First-principles data

amorphous HfOF2, reaction Hf* + 4 F* + 3 Ga(NMe2)3(g) → Hf vacancy + HfF(NMe2)3(g) + 3 GaF(NMe2)2(g) at a top Hf atom (originally bonded to 6 F), 1.39 nm² cell by r²SCAN+rVV10 (remark: this method missed its lab check on which materials etch; one site of one small amorphous model) -> overall reaction energy, normalized per atom removed 4.19 eV
TiSi2(131) surface step SiCl3F(ad) → SiCl3(ad) + F(ad) (Strukturbericht C54, Si/Ti-terminated, cell edges a < b < c) by optB88-vdW//rev-vdW-DF2 (remark: not checked against measurements) -> reaction energy for separately adsorbed reactants and products -2.03 eV
α-aluminum(III) oxide, interstitial nickel, charge +1, spin 1/2, about Ci symmetry, nucleus: Al with 6 O at 1.83 to 2.03 Å, 2.81 Å from the atom with the most spin, mean of 2 alike by DD-PBE0 on HSE06 geometries -> quadrupole coupling constant C_Q(²⁷Al) 2.04 MHz, integrated spin magnetization in the atom's Voronoi volume -0.001 electrons
wurtzite aluminium nitride in P6_3mc, zinc-zirconium pair (Zn_Al–Zr_Al), charge -1, spin 1/2, about Cs symmetry, nucleus: Al with 4 N at 1.82 to 1.90 Å, 3.14 Å from the atom with the most spin, mean of 2 alike by DD-PBE0 on HSE06 geometries -> quadrupole coupling constant C_Q(²⁷Al) 3.69 MHz, integrated spin magnetization in the atom's Voronoi volume 0.007 electrons
As substituting for Si at the Σ3 (112)[1-10] symmetric tilt grain boundary in diamond-cubic Si, substituting at Si site lying 0.5 Å from the boundary plane, total charge 0, one solute atom per 1.45 nm² by DFT-r2SCAN (remark: not checked against measurements; a carrier is delocalized, so it depends on the cell's size) -> E_seg relative to a substitutional site in bulk Si (negative if bound) -0.10 eV
alpha-cristobalite SiO2 (101) surface carrying 4.9 × 10¹⁴ single silanols/cm², band of the Si-O stretch of OH bonded to Si (mixed with the bend of OH bonded to Si; motion of the slab's own bonds; the higher in wavenumber of 2 such; 4 modes per cell) at the reacting site after the step O-H* + Si(nPr)(OMe)3 → O-Si(nPr)(OMe)2* + MeOH, 1.6 nm² surface cell by DFT-PBEsol (remark: not checked against measurements; the product may have lower forms; rough, from few k-points) -> infrared band strength per cell, summed over the two in-plane axes 310 km/mol
pristine (001) facet of monoclinic-phase HfO2, ordered monolayer of the thiol C7H8S (R-SH → RS* + H*, R = benzyl, H* on a surface anion), molecules packed at 3.79 per nm², 2 to a cell by rev-vdW-DF2 (remark: this kind of calculation missed its lab check; such changes were mostly too negative; the surface may rebuild to a lower form) -> work function shift relative to the uncoated surface, from the vacuum potential step in the absence of band bending -1.25 eV
IrF6 on B-precovered Ir(111) (21.3 B/nm²), supercell area of 1.03 nm² by rev-vdW-DF2 (remark: the surface itself rearranges; an adsorbed state may be short-lived; the search may have missed a lower arrangement of the layer) -> d(Ir_ads–B_surf), shortest 2.62 angstrom, d(F_ads–B_surf), shortest 1.41 angstrom, max. Ir-F bond length (adsorbate) 2.27 angstrom